We ran r²SCAN on the (111) surface of tantalum tungsten boride (TaWB2) in #38 (remark: on the TaB side of (111), next to Ta and W) and found that its barrier to splitting gaseous N2 in r2SCAN is 0.50 eV. When Mn2GaC MAX phase (0001) is calculated with r²SCAN (remark: on the Mn side of (0001), next to Mn), the barrier to splitting gaseous N2 in r2SCAN is 1.46 eV, the barrier to splitting adsorbed N2 in r2SCAN is 2.14 eV, the transition-state energy for splitting N2 in r2SCAN is 1.460 eV and the energy of N2's fragments side by side in r2SCAN is -0.49 eV.